DFT results

| compound | case | theory | remark | net atomic charge on the attacked Nb (Bader) [e] | net atomic charge of the leaving O from Bader analysis [e] | AIM charge on the attacking hydrogen atom from the reactant molecule [e] | net atomic charge of the transferred H from Bader analysis [e] |
|---|---|---|---|---|---|---|---|
| amorphous Nb2O5 | reaction Nb-O + H2 → Nb-H + H-O of one molecule with one Nb-O bond, at one 3.99 Å bond picked for a low transition state, with the attacked Nb bonded to 6 O, and the leaving O to 2 Nb at angles of 55° and 167° to the bond, with the molecule beside it, before it reacts | r²SCAN+rVV10 | a learned potential made the glass; other bonds change too | 2.81 | -1.05 | 0.02 | 0.01 |